DFT results

Compound; Symmetry; Case; Method; Result
strontium telluride (SrTe); -; film, in (110) orientation,, approximately 9 Å thick; PBEsol; ionization energy 4.26 eV
monoclinic ordered Mg0.4Hg0.4Zn0.2Te; #8; neutral mercury vacancy defect (site 1 of 2), 30-atom host supercell; PBEsol; "average outward relaxation of the first-neighbor shell around the defect -0.330 Å; maximum atomic displacement in the host lattice 0.407 Å"